Calculated properties

| crystal | symmetry | system | method | result |
|---|---|---|---|---|
| MnSnSe<sub>3</sub> | R3 | +2% [0001] uniaxial strain, lateral dimensions fixed | PBE | N(E) within ~0.2 eV of E<sub>F</sub> 0.412 states/eV per atom; spin polarization near E<sub>F</sub> 10.12 %; highest spin moment of any atom 4.048 μB; strain energy 1.228 meV/atom; axial stress under uniaxial loading (tensile positive) 0.871 GPa |
| SnSb<sub>7</sub> | R3m | ε_[11-20] = -0.5%, uniaxial | LDA | N(E) within ~0.2 eV of E<sub>F</sub> 0.317 states/eV per atom; strain energy 0.115 meV/atom; axial stress under uniaxial loading (tensile positive) -0.296 GPa |
| MnRhNiSn | F-43m | (111) in-plane biaxial strain of +3% | PBEsol | N(E) within ~0.2 eV of E<sub>F</sub> 0.763 states/eV per atom; ⟨v<sub>F</sub>⟩ 4.011 10⁵ m/s; spin polarization near E<sub>F</sub> -31.19 %; highest spin moment of any atom 3.548 μB; strain energy 24.55 meV/atom; average in-plane normal stress (+ tensile, − compressive) 8.892 GPa |
| ordered Hf<sub>0.5</sub>Ti<sub>0.5</sub>B | Pmc2<sub>1</sub> | (001) in-plane biaxial strain of -1.5% | LAK | N(E) within ~0.2 eV of E<sub>F</sub> 0.404 states/eV per atom |